Simulation summary

Formula, Symmetry, Case, expt., Method, Remark, Result
TlAuS2, "I-42d, tetragonal", -, -, r²SCAN+rVV10, -, volume per atom 25.0 Å^3/atom
CuGa, "P213, cubic", -, -, r2SCAN meta-GGA, -, hyperbolic bandwidth 0.00 eV; chroma C* 1; L* colour parameter 91; CIELAB a* -1; color coordinate b* 0.00; lowest plasma energy Ep over electric-field directions 4.21 eV
Hf2O(PO4)2, Cmce, -, -, r2SCAN meta-GGA, -, total magnetic moment per atom 0.00 μB per atom
defect chalcopyrite zinc aluminum selenide, -, -, "band gap 3.68 eV (single crystal, 10 K, direct, from A exciton series limit, E||c, excitonic reflection spectra), density 4.37 g/cm³ (direct experimental density, not x-ray)", HSE06 hybrid DFT, -, computed smallest direct gap 3.28 eV; volumetric mass density 4.23 g/cc; ΔE vs. competing phases -18 meV atom⁻¹
zinc-blende gallium(III) phosphide, -, -, -, "at 0 K, r²SCAN+rVV10", -, largest linear electro-optic coefficient at constant strain 1.55 pm/V; maximum clamped electro-optic figure of merit n³r 44.0 pm/V; maximum clamped EO figure of merit n³r/εr (εr in the field direction) 3.89 pm/V
Ba4GeTe2, "I-42d, tetragonal", -, -, HSE06 hybrid DFT, -, computed electronic band gap 1.05 eV
Mg2Al, "P-62m, hexagonal", -, -, GGA-PBE, -, volume per atom 20.6 Å^3/atom
Na2LiScH6, "R3, rhombohedral", -, -, r2SCAN meta-GGA, -, ΔHf -0.33 eV/atom
Ba3CuZnSb3, "R3, rhombohedral", -, -, HSE06 hybrid DFT, -, computed smallest direct gap 1.19 eV
KTeSe, P41212, -, -, r²SCAN+rVV10, -, ΔHf -0.69 eV/atom
LuIr2BeB, "I4mm, tetragonal", -, -, "PBEsol, at 300 K with vibrations", -, atomic volume at 300 K with phonon contributions (PBEsol) 13.60 Å^3/atom
Ca2CuH6, I4/mmm, -, -, r²SCAN with the coupling to phonons, -, linear specific heat coefficient at the r2SCAN level 3.70 mJ/(mol K²)
PbInCl3, "R3c, rhombohedral", -, -, r2SCAN meta-GGA, -, electron DOS mass 4.576 m_0; m*e along the lightest axis 1.276 m_0; heaviest principal electron mass 1.317 m_0; energy separation to the next conduction band at the CBM 0.23 eV; valence-band DOS effective mass 2.927 m_0; smallest principal effective mass of holes 1.225 m_0
Ta2BS2, "P-3m1, trigonal", "wavelength: 633, thickness: 10", -, "PBE, from the optical spectrum", -, ħω_p (Drude) 3.80 eV
Hf5H3, "R-3m, rhombohedral", -, -, GGA-PBEsol, -, min. plasma freq. over all directions 1.20 eV; largest plasma energy ħω_p along any direction 3.94 eV; rms Fermi velocity 3.53 10⁵ m/s; ρλ figure of merit 18.5 10⁻¹⁶ Ω m²; minimum ρλ over the transport axes 13.1 10⁻¹⁶ Ω m²; resistivity scaling figure of merit ρ0 × λ (worst axis) 108.1 10⁻¹⁶ Ω m²
Li2IrZn, "F-43m, cubic", -, -, DFT-LDA, -, volumetric mass density 9.06 g/cc; DOS at the Fermi level 0.28 per eV per atom
K3TlF4, "Pm-3m, cubic", -, -, r2SCAN meta-GGA, -, volumetric mass density 4.21 g/cc; ΔE vs. competing phases 17 meV atom⁻¹; crystal binding energy relative to isolated atoms 3.67 eV/atom
Heusler LuPd2In, Fm-3m, -, -, r2SCAN meta-GGA, -, electron-phonon resistivity at 300 K 15.2 micro-ohm cm
ArAs2, "P63/mmc, hexagonal", -, -, r²SCAN+rVV10, -, volume per atom 29.7 Å^3/atom
ThIr3B2, "P6/mmm, hexagonal", -, -, r²SCAN+rVV10, -, largest principal plasma frequency 7.49 eV; ratio of the highest to the intermediate plasma energy ħω_p 2.6
Sc2In6SnC, R-3m, -, -, "r²SCAN, from the optical spectrum", -, ħω_p (Drude) 5.43 eV
spinel ZFO, -, -, "formation enthalpy -1179.1 kJ/mol (cubic, 298 K)", r²SCAN+U, -, ΔHf -1.71 eV/atom
Ge2SiH, "P-1, triclinic", -, -, r²SCAN+rVV10, -, conduction-band effective mass 0.29 m_0
Ge2Se3Cl2, Imm2, -, -, HSE06 hybrid DFT, -, computed smallest direct gap 1.96 eV
NdGd(BO3)2, "P21/m, monoclinic", -, -, "r²SCAN, quasi-harmonic to first order", -, "r²SCAN orientation-averaged coefficient of linear thermal expansion at 300 K 12.9 ppm/°C; mean αL (r²SCAN, 300–1000 K) 14.1 ppm/°C; r2SCAN-calculated mean Grüneisen constant at 300 K 1.93; constant-volume thermal pressure coefficient at 300 K from the r2SCAN functional 4.62 MPa/K"
InOBr (indium oxybromide), "Pmmn, orthorhombic", -, -, r2SCAN meta-GGA, -, total magnetic moment per atom 0.00 μB per atom
BaCu2Sb2, "P4/nmm, tetragonal", -, -, r2SCAN meta-GGA, -, current spin polarization P (majority minus minority) 0.0 %; min. plasma freq. over all directions 2.29 eV; largest plasma energy ħω_p along any direction 5.28 eV; ρλ figure of merit 19.9 10⁻¹⁶ Ω m²; minimum ρλ over the transport axes 14.9 10⁻¹⁶ Ω m²; resistivity scaling figure of merit ρ0 × λ (worst axis) 61.2 10⁻¹⁶ Ω m²
MgZrF6 (magnesium hexafluorozirconate), "Fm-3m, cubic", -, -, r2SCAN meta-GGA, -, ΔHf -3.97 eV/atom
Li8Ca3MgF16, "I4/mmm, tetragonal", -, -, r2SCAN meta-GGA, -, ΔHf -3.56 eV/atom
Th3Al3Si, "Imm2, orthorhombic", -, -, r2SCAN meta-GGA, -, volumetric mass density 7.72 g/cc; ΔE vs. competing phases 47 meV atom⁻¹; crystal binding energy relative to isolated atoms 5.27 eV/atom; DOS at the Fermi level 0.62 per eV per atom
SrHf(BO3)2, "R-3, rhombohedral", -, -, r2SCAN meta-GGA, -, ΔE vs. competing phases -14 meV atom⁻¹
K2Ni3Te4, Fmmm, -, -, r²SCAN+rVV10, without LO-TO splitting, highest optical phonon frequency at Γ 266 cm-1